First-principles data

pristine fcc Cu (minimal cell that admits no slip, under tension along the (513) plane normal at 0 K, no transverse strain or shear, positive stress means tension) was studied in RPBE, where its normal stress (at 0% strain) equals 0.0 GPa, its normal stress (at 3% strain) equals 4.6 GPa, its normal stress (at 6% strain) equals 8.4 GPa, its normal stress (at 9% strain) equals 11.3 GPa, its normal stress (at 12% strain) equals 13.3 GPa and its normal stress (at 15% strain) equals 14.6 GPa.